According to r2SCAN+rVV10, an isolated slab with 8 metal-atom layers built from bulk ferroelectric Pca21 HfO<sub>2</sub> in the (011) orientation (polar c axis, 1 × (3 O → 2 N) per 37 Å² cell on each surface) (remark: not checked against measurements; the k-mesh can miss a band edge) has an ionisation energy E<sub>I</sub> on the P+ side of 4.40 eV, an ionization energy of the negative polar surface of 5.56 eV, an E<sub>vac</sub> − E<sub>CBM</sub> at the positive polar face of 1.99 eV, a P− surface electron affinity of 3.15 eV and a calculated band gap (counting any surface states) of 2.41 eV.